When Ag5FCl4 (I4/mmm) ((001) plane strained biaxially by +2.4%) is calculated with PBEsol, the atomic volume is 20.9 Å³/atom.
We ran PBEsol on lanthanum zirconate (La2Zr2O7) (Fd-3m) and found that its effective mass of electrons is 0.98 m0.
When hexagonal SrNiO3 (P63/mmc) (at 6 GPa) is calculated with r2SCAN, the atomic volume is 11.3 Å³/atom.
When N-niobium pentoxide ((001) plane strained biaxially by -1.2%) is calculated with PBEsol, the strain energy per atom is 5.095 meV/atom and the mean in-plane stress (negative in compression) is -4.819 GPa.